Computed values

product complex of the gas-phase protolysis Co(EtCp)2 + CH3OH → Co(CH3O)(EtCp) + EtCpH, doublet; EtCpH: 1-ethylcyclopentadiene / ωB97M-V//ωB97X-D3(BJ) (remark: not checked against measurements) / enthalpy at 298 K relative to the separated reactants 51.2 kJ/mol
amorphous In-Ga-Zn-O (In:Ga:Zn = 5:1:6), H atom (of a hydroxyl; nearest O at 1.032 and 1.50 Å; its O has In at 2.18 Å (which has 5 O), In at 2.26 Å (6 O), In at 2.26 Å (6 O)) at interstitial H (charge +1; as a hydroxyl; nearest metals In at 2.4 Å, Zn at 2.5 Å, In at 2.6 Å, In at 2.7 Å and In at 3.0 Å) / DFT (r2SCAN) (remark: such values missed their lab check, which had only other elements; a learned potential made the glass) / quadrupole coupling C_Q of ²H 0.128 MHz / field-gradient asymmetry η 0.14
SiIOH* → OH* + SiI* on the Mo/Si-terminated tetragonal MoSi2(110) surface / harmonic transition-state theory on r2SCAN+rVV10//rev-vdW-DF2 (remark: the same calculation in rev-vdW-DF2 missed its lab check on barriers) / log10 of the forward rate constant in s⁻¹ (200 °C) 0.4 / log10 of the forward rate constant in s⁻¹ (300 °C) 2.4 / log10 of the forward rate constant in s⁻¹ (400 °C) 3.9 / log10 of the backward rate constant in s⁻¹ (300 °C, per site at unit coverages) 5.0
Pca2₁ HfO2 with 6.25% Pr on cation sites, compensated by vacancies on 1.56% of O sites, cell relaxed to zero stress, single Hf30Pr2O63 SQS, all units switched together through Pbcm, oxygen penetrating the cation planes / DFT (r2SCAN) (remark: the same calculation in r2SCAN+rVV10 missed its lab check; real films switch at far lower fields) / intrinsic coercive field from the path's steepest slope (forward) 18.7 MV/cm / intrinsic coercive field from the path's steepest slope (backward) 18.4 MV/cm
cubic Y2O3 [Ia-3], nitrogen–silicon defect pair (NO–SiY), charge 0, C1 symmetry, local vibrational mode: the highest of 4, mainly a stretch of Si-N / PBEsol at r2SCAN's lattice (remark: its lab check passed, but had no case like this) / harmonic wavenumber 771 cm-1
cubic TaC [Fm-3m], chromium substitutional on tantalum (CrTa), Δμi ≤ 0 and vacancy E_f ≥ 0 as the only bounds on the rich limits, no limits from other compounds / RPBE on r2SCAN geometries (remark: not checked against measurements) / solution energy (Ta-rich, Cr from bulk Cr) 0.72 eV / solution energy (C-rich, Cr from bulk Cr) 0.30 eV
amorphous InGaO_x (In/Ga = 1/5), O atom (bonded to 1 In and 2 Ga at 1.84 to 2.26 Å), quenched structure 3, no defects / DFT (r2SCAN) (remark: such values missed their lab check; a learned potential made the glass) / quadrupole coupling C_Q of ¹⁷O 6.10 MHz / field-gradient asymmetry η 0.49
amorphous In-Ga-Zn oxide (In:Ga:Zn = 2:3:1), O atom (bonded to 1 In, 2 Ga and 1 Zn at 1.88 to 2.61 Å), defect-free, quenched sample 7 / HSE06 on r2SCAN geometries (remark: such values missed their lab check; a learned potential made the glass) / quadrupole coupling C_Q of ¹⁷O -4.54 MHz
monoclinic ZrO2, arsenic substitutional on zirconium (AsZr), net magnetization 1 μB (q = 0), 0 μB (q = -1) / HISS (remark: one charge is never the lowest (negative U); this method missed its lab check) / transition level above valence band (0/-1) 2.29 eV / transition level below conduction band (0/-1) 3.85 eV
BAs (F-43m) with S on 3.12% of the As sites (1.1×10²¹ cm⁻³), periodic array of neutral dopants, at the undoped r2SCAN lattice, no spin-orbit coupling / LAK on r2SCAN geometries (remark: not checked against measurements) / number of free electrons per dopant 1
interstitial H close to the interface of Al2O3 on the In-terminated (001) surface of InAs, 7.1 Å into the InAs from interface 1, the upper cation-terminated (001) face of InAs against Al2O3, bonded to 1 As at charge +1, bonded to 1 In at charge -1 / hybrid DFT (HSE06) (remark: one site in one model; its depth differs with its charge) / net spin moment (charge state -1) 0.00 μB / length of the H atom's shortest bond, to In (charge state -1) 1.909 Å / intrinsic atomic orbital (IAO) charge of the H atom (charge state -1) -0.24 e
an extra B atom in amorphous Ti37Al27C36, in one cell, at the highest saddle of the easiest endless path, with nearby atoms Al 2.01, Al 2.03, Al 2.20, Al 2.29, Ti 2.29 Å away / DFT (r2SCAN) (remark: a learned potential made the glass) / rough partial volume of B 10.4 Å³ / largest displacement of a host atom (one of Al) 0.87 Å
theta-Al2O3 [C2/m], interstitial Sb, in the lowest form on its migration path / DFT-PBEsol (remark: not checked against measurements) / relaxation volume (charge -1, Fermi level at the valence band top) 29.3 Å³ / relaxation volume (charge -1, Fermi level at the conduction band bottom) 22.1 Å³
bare (100) surface of TiN, ordered monolayer of the carboxylic acid C7HF5O2 (R-COOH → RCOO* + ½ H2, R = pentafluorophenyl) / BEEF-vdW on rev-vdW-DF2 geometries (remark: this kind of calculation missed its lab check) / packing density with the lowest energy per molecule (out of 2.8, 3.2 and 3.74) 3.74 molecules/nm²
amorphous GaZnO_x (Ga/Zn = 1/5), Ga atom (bonded to 4 O; 3.61 Å from the defect) at an O vacancy (charge +2; the missing O was bonded to 4 Zn; nearest metals Zn at 1.6 Å, Zn at 1.9 Å, Zn at 2.2 Å, Zn at 2.5 Å and Zn at 3.1 Å) / DFT (r2SCAN) (remark: not checked against measurements; a learned potential made the glass; includes a lasting rearrangement of the glass; without the cell's charged background, about 0.2 eV higher per unit of positive charge; with the core hole its sign may differ) / initial-state Ga 1s binding-energy shift (relative to its element's mean in the defect-free film) -0.39 eV / initial-state Ga 1s binding-energy shift (relative to the same atom without the defect) -0.28 eV
reaction MoCp2* + H* → Mo(Cp)* + CpH* on Si-terminated Mo5Si3(110) / rev-vdW-DF2 (remark: this method missed its lab check; the saddle is only one stage's, and another may be higher; the barrier may be far too high, as the path may not begin at the reactant's lowest pose; DFT didn't follow the whole path; the saddle is mainly another motion than the bond's breaking) / activation barrier from the separately adsorbed reactants 2.03 eV
ZB Al0.67Sc0.33N:Zn,O (8.33% of cations replaced by Zn, 8.33% of anions by O), zero stress, one Al28Sc16Zn4N44O4 special quasirandom structure (SQS) / r2SCAN+rVV10 / effective coordination number of N 3.8 / mean bond length of N 1.950 Å / effective coordination number of O 3.6 / mean bond length of O 2.010 Å
Ru(0001) with no preadsorbed species, band of the bend of CH bonded to two C (mixed with the bend of CH bonded to two C and Ru; one mode per cell) at the reacting site before the step C5H5* + H* → CpH (earlier: CpH dissociates at a bond to H), 1.0 nm² supercell / r2SCAN+rVV10 (remark: such values missed their lab check in r2SCAN+rVV10) / harmonic wavenumber 893 cm-1
zinc blende GaP, magnesium–oxygen defect pair (MgGa–OP), charge -1, spin 1/2, about Cs symmetry, nucleus: P with 4 Ga at 2.36 to 2.38 Å, 2.38 Å from the atom with the most spin / PBEsol on HSE06 geometries / net spin on the atom (in its Voronoi cell) 0.044 electrons
cubic Sc2O3 [Ia-3], Li on Sc's site, on the 8a site with 6 O neighbours at a mean 2.12 Å / r2SCAN with HSE06 band edges + a polaron self-interaction correction (remark: the host's gap may be too narrow; the carriers probably lie mostly on the host's atoms) / transition level above valence band (-1/-2) 1.32 eV / transition level below conduction band (-1/-2) 4.38 eV
H3PO4 attack on a Si(OH)2F-OSiH3 cluster representing SiO2 with Si–O bond rupture in aqueous medium, plus 2 explicit H2O, etchant conc. 1 M, proceeding associatively / B3LYP-D4/C-PCM (remark: this method missed its lab check) / Gibbs energy rise at 25 °C (between the two points that set ωB97M-V's barrier) 52.3 kJ/mol
TiB2 [P6/mmm], Sc migration by the vacancy mechanism, on Ti's site, paired with a vacancy of Ti / RPBE on r2SCAN geometries (remark: not checked against measurements; activation energies built on it missed their lab check) / migration barrier (within the (001) plane) 5.75 eV / upper bound on the migration barrier (in all three dimensions) 8.98 eV / top of the highest hop in which the guest moves (above the lowest guest-vacancy pair) 5.00 eV
the reaction Pt(MeCp)(CH2)(CH3)2* → Pt(MeCp)(CH3)2* + CH2* on Si-terminated PtSi(011) (axes b < a < c) / rev-vdW-DF2 / magnitude of the transition state's imaginary frequency (rigid slab) 100 cm-1 / net Bader charge on the adsorbate in the transition state -1.74 e
zinc blende InP, beryllium–sulfur defect pair (BeIn–SP), charge 0, atom: Be with 3 P at 2.22 Å and 1 S at 2.36 Å, part of the defect / PBEsol ΔSCF on r2SCAN geometries (remark: such values missed their lab check, which had only other elements; one k-point can split like atoms by about 0.3 eV) / core-level Be 1s binding-energy shift (relative to Be on In's site at charge -1) 0.71 eV